DFT results

Task: estimate the r²SCAN result for Ga₂Al₂B₂Sb₃P₃ in C2.
Answer: mean P–neighbor distance (4 nearest neighbors) 2.270 Å and mean Sb–neighbor distance (4 nearest neighbors) 2.524 Å

Task: estimate the r²SCAN result for In₃AlPNSb₂ in Pm.
Answer: mean P–neighbor distance (4 nearest neighbors) 2.498 Å and mean N–neighbor distance (4 nearest neighbors) 2.187 Å

Q: What does r²SCAN give for ordered KMgSb₀.₅P₀.₅ in P2₁/m (2:2 superlattice)?
A: The mean P–neighbor distance (4 nearest neighbors) is 2.649 Å and the mean Sb–neighbor distance (4 nearest neighbors) is 2.895 Å.

Task: estimate the r²SCAN result for Mg₄VPAs₆ in Cm.
Answer: mean P–neighbor distance (4 nearest neighbors) 2.299 Å and mean V–neighbor distance (4 nearest neighbors) 2.357 Å

Q: What does r²SCAN give for ordered In₀.₄Ga₀.₄Al₀.₂As₀.₆P₀.₄ in Cm?
A: The mean P–neighbor distance (4 nearest neighbors) is 2.459 Å and the mean As–neighbor distance (4 nearest neighbors) is 2.521 Å.

Task: estimate the r²SCAN result for B₄AsP₃ in Cm.
Answer: mean P–neighbor distance (4 nearest neighbors) 1.975 Å and mean As–neighbor distance (4 nearest neighbors) 2.037 Å

Task: estimate the r²SCAN result for CaP₂N₄ in Cc.
Answer: mean P–neighbor distance (4 nearest neighbors) 1.639 Å